r2SCAN run on NbMo2 in P-3m1, No. 164, substitutional Ta impurity at the Nb site (TaNb), 16.7% Ta-doped finished: D(E) averaged from about 0.4 eV below to about 0.4 eV above E_F = 0.531 states/eV per atom
PBEsol run on Al2GeSiO7(010) in Cm, No. 8, film thickness 7.8 Å finished: surface energy = 1.7 J/m^2